Simulation summary

Formula  Symmetry  System  Theory  Result
CoPtCu  P3m1  -  PET-OMat-S (machine-learned potential)  formation energy from the elements 0.01 eV/atom
HfTiSn₃S₅Se₅  P3m1, trigonal  -0.75% (0001) biaxial strain  PBE+D3(BJ)  strain along the (0001) plane normal 0.507 %
Pb₄Sn₃Se₇  R3̄m, rhombohedral  +2% (0001) biaxial strain  LDA  E(ε) − E(0) 4.975 meV per atom; average in-plane normal stress (+ tensile, − compressive) 1.476 GPa
L11 CuPt  R3̄m, rhombohedral  -  AM05  N(E) within ~0.2 eV of EF 0.425 states/eV per atom; mean carrier speed at the Fermi energy 7.391 10⁵ m/s